Zr2RuN (space group P63/mmc); DFT (PBEsol) (remark: without LO-TO splitting); highest phonon wavenumber at q = 0 (without LO–TO splitting) 507 1/cm